Calculated properties

MS-B86bl gives a Cu substitutional on Co (Cu_Co) (site 3 of 3) in B4 Co3 Fe1 [Pm, no. 6] (8.33% Cu doping) a density of states N(E) averaged over approximately EF ± 0.4 eV of 0.387 states/eV per atom, a spin polarisation of the electronic states near the Fermi level of -15.85 %, a total spin moment ms of the cell of 3.384 μ_B and a maximum spin magnetic moment on a single atom of 1.275 μ_B. r2SCAN meta-GGA predicts that a neutral Si vacancy (8-fold site) in TiCo6Si5 [P2/m] (48-atom cell) (remark: doubtful: it relaxed to a cell whose proportions differ from the given one's by over 8%) has a density of states N(E) averaged over approximately EF ± 0.4 eV of 0.280 states/eV per atom, a spin polarisation of the electronic states near the Fermi level of 59.35 %, a total spin moment ms of the cell of 20.48 μ_B and a maximum spin magnetic moment on a single atom of 0.970 μ_B. r2SCAN+rVV10 gives Ir3 Rh3 Ti2 [P-6m2, no. 187] a density of states N(E) averaged over approximately EF ± 0.4 eV of 0.751 states/eV per atom. r2SCAN+D3(BJ) gives a Se substitutional on S (Se_S) (site 2 of 3) in Pt1 S6 Ta2 [C2/m, no. 12] (1 out of 18) a density of states N(E) averaged over approximately EF ± 0.4 eV of 0.101 states/eV per atom. HSE06 hybrid DFT predicts that a Fe substitutional on Al (Fe_Al) (site 1 of 2) in Al2 Ni1 Rh1 [P4/mmm, no. 123] (1 out of 12) has a density of states N(E) averaged over approximately EF ± 0.4 eV of 0.243 states/eV per atom, a spin polarisation of the electronic states near the Fermi level of 7.61 %, a total spin moment ms of the cell of 4.567 μ_B and a maximum spin magnetic moment on a single atom of 3.472 μ_B. vdW-DF3-opt2 gives a Sc substitutional on Ti (Sc_Ti) in Ge3 Ru4 Ti1 [I4/mmm, no. 139] (1 out of 4) a density of states N(E) averaged over approximately EF ± 0.4 eV of 0.218 states/eV per atom. DFT (PBEsol) predicts that a Co substitutional on Ge (Co_Ge) in Ge3 Ti5 [P6_3/mcm, no. 193] (1 out of 12) has a density of states N(E) averaged over approximately EF ± 0.4 eV of 0.820 states/eV per atom. DFT (PBEsol) predicts that Al8 Fe4 Np1 [I4/mmm, no. 139] (remark: doubtful) has a density of states N(E) averaged over approximately EF ± 0.4 eV of 1.020 states/eV per atom and a spin polarisation of the electronic states near the Fermi level of 28.81 %. r2SCAN meta-GGA predicts that a Zr substitutional on La (Zr_La) in Al3 Ir1 La1 [I4mm, no. 107] (1 out of 5) has a density of states N(E) averaged over approximately EF ± 0.4 eV of 0.523 states/eV per atom. DFT (PBEsol) gives neutral Ni on the Sc site (Ni_Sc) (6-fold site) in Ni4 P4 Sc3 [C2/m, no. 12] (supercell of 33 atoms) a density of states N(E) averaged over approximately EF ± 0.4 eV of 0.428 states/eV per atom. HSEsol gives Pd8Al7Ga [Cmmm] (middle pair) a density of states N(E) averaged over approximately EF ± 0.4 eV of 0.283 states/eV per atom. DFT-LDA gives hexagonal WC a density of states N(E) averaged over approximately EF ± 0.4 eV of 0.166 states/eV per atom.